Computed values

Fe on Ga's site with added H near the interface of Al2O3 on GaN(0001) (in the GaN, 3.4 Å away from interface 1 with Al₂O₃, gallium face (0001)) was studied in HSE06 (remark: one site in one model; not checked against measurements), where its passivation reaction energy (negative if exothermic) exchanging atoms with H2 molecules (Fermi level at mid-gap of GaN) equals 0.42 eV.